Calculated properties

Q: What does HSE06 give for Cd3MnSe4 (No. 160) (remark: not the ground state)?
A: The lowest optical phonon at the zone centre (negative if imaginary) is 29.60 cm⁻¹.